crystal  system  method  result
subsurface N interstitial in Ru(10-11)  3 N* per cell, areal density 4.5 nm⁻², weakest-binding one moved to its minimum-energy site 2.15–4.3 Å under the surface, other N* staying adsorbed  rev-vdW-DF2  largest displacement of a host atom (in the cell, from all its N atoms together) 0.19 Å; strain energy of the host lattice (in the cell, from all its N atoms together) 1.04 eV
atomic hydrogen on W(100)  H coverage 1.2 atoms/nm², lowest-energy site  rev-vdW-DF2  largest displacement of a host atom 0.43 Å; strain energy of the host lattice 0.07 eV